Simulation summary

crystal  system  method  remark  result
Cr at the Σ9 (221)[1-10] symmetric tilt grain boundary in bcc Mo  one solute atom per 0.89 nm²  RPBE  only its sign in r2SCAN was checked against measurements  Rice-Wang embrittlement energy per solute atom, signed negative for embrittlers and positive for cohesion enhancers, solute at its lowest-energy site on either fracture surface 0.56 eV
Zn at the Σ9 (111)/(-1-15) asymmetric [1-10] tilt boundary of an fcc Cu bicrystal  one solute atom per 1.00 nm²  r²SCAN  only its sign was checked against measurements  Rice-Wang embrittlement energy per solute atom, signed negative for embrittlers and positive for cohesion enhancers, solute at its lowest-energy site on either fracture surface -0.17 eV; change in ideal work of separation per area, solute in its most stable free-surface site on either side -0.03 J/m²
molybdenum at the Σ3 (112)[1-10] symmetric tilt grain boundary in fcc iridium  one solute atom per 0.72 nm²  GGA-PBEsol  only its sign in r2SCAN was checked against measurements  Rice-Wang embrittlement energy per solute atom, signed negative for embrittlers and positive for cohesion enhancers, solute at its lowest-energy site on either fracture surface -0.24 eV
Pd impurity at the (11-21) symmetric tilt boundary with [1-100] tilt axis in hexagonal close-packed Ru  one solute atom per 0.84 nm²  RPBE  only its sign in r2SCAN was checked against measurements  Rice-Wang change in cleavage work per impurity atom (negative when embrittling), impurity left in place on cleavage -1.16 eV